Simulation summary

compound  space group  method  total magnetic moment per atom [Bohr magnetons per atom]
Co2Ni7  P-31m, #162  LDA  0.84